[r2SCAN+SOC] SnPdHf (space group P6_3mc, No. 186), Hf-site Zr, 1 in 12: density of states within about 0.4 eV of the Fermi level = 0.225 states/eV per atom
[HSEsol] (100)-oriented ScGeTaO6 surface (space group P4_2nm, No. 102), 7.0 Å film: calculated band gap = 4.39 eV
[optB86b-vdW] RhCu2Al3 (space group P4/mmm), Ge substituting for Al (next to 6 Al, 4 Cu and 4 Rh), 1 in 12: density of states within about 0.4 eV of the Fermi level = 0.343 states/eV per atom
[PBEsol] SnIrCa (space group P31m, No. 157), neutral Ir vacancy (next to 3 Ca and 6 Sn), 27-atom cell, from the pure elements: formation energy = 1.52 eV